Simulation summary

| Compound | Symmetry | Case | Method | Remark | Result | measured |
|---|---|---|---|---|---|---|
| AgCuSc2 | #123 | - | HSEsol+SOC | - | calculated band gap 0.00 eV | - |
| zinc-blende SiGe | F-43m | +0.5% uniaxial strain along [110] | MS0 | - | energy relative to the unstrained cell 0.208 meV/atom; uniaxial stress, positive in tension 0.778 GPa | - |
| ordered CuS0.5Te0.5 | #122 | - | r2SCAN | - | formation energy -0.18 eV per atom | - |
| ZrPtSSe3 | P3m1 | +0.75% biaxial strain in the (0001) plane | HISS+SOC | - | calculated smallest direct gap 1.457 eV | - |
| CdS3Si | #148 | in the ZnSiS3 lattice | rVV10 | - | lowest optical phonon at the zone centre (negative if imaginary) 55.65 cm⁻¹ | - |
| AlH6NaSr | #216 | +4.5% [001]/[110] shear strain | PBEsol | - | static dielectric constant 11.7 | - |
| Hf4RhAg | P4/mmm | - | LDA+SOC | - | calculated band gap 0.00 eV | - |
| Nb4Zr | #166 | - | PET-OMAD-S (machine-learned potential) | - | bulk modulus 129 GPa | - |
| MoB2 | I41/amd | - | MACE-MPA-0 (machine-learned potential) | - | elastic constant C44 150.0 GPa; Poisson's ratio (Hill average) 0.301; longitudinal speed of sound in a polycrystal 8.127 km/s; transverse speed of sound in a polycrystal 4.337 km/s; elastic Debye temperature 701.7 K | MoB2 (phase not stated): Debye temperature 534 K (calorimetric, low temperature, acoustic modes only convention, low-temperature heat capacity) |
| NiSnZr | #186 | in the ZrPdSn lattice | PBEsol | doubtful | resistivity at 300 K 44.8 μΩ cm | - |
| CaF6Te | #225 | - | PBEsol | - | bulk modulus 56 GPa | - |
| LaAuSO2 | P21 | -3.6% biaxial strain in the (001) plane, other dimensions held | rMGGAC | - | calculated smallest direct gap 1.996 eV | - |